Computed values

At the r²SCAN level, Sc₂Pt₄InSi [Amm2, no. 38] shows a formation energy of -1.03 eV/atom.
Experiment gives Nd2(SO4)3 (C2/c) a formation enthalpy of -3968 kJ/mol, or -2.419 eV/atom (298 K). At the r²SCAN level, Nd₂(SO₄)₃ [C2/c, no. 15] shows a formation energy of -2.31 eV/atom.